Computed values

Calculations on cubic Cu4 O1 Se1 (P-43m, cubic) with r2SCAN+D4 (remark: doubtful: the cell and its end members may not have kept one structure) yield an energy relative to the composition-weighted average of Cu2O and Cu2Se in their Pn-3m forms of -4.201 meV atom⁻¹.
Calculations on cubic Cu8 O3 Se1 (F-43m, cubic) with r2SCAN+D4 (remark: doubtful: the cell and its end members may not have kept one structure) yield an energy relative to the composition-weighted average of Cu2O and Cu2Se in their Pn-3m forms of 103.8 meV atom⁻¹.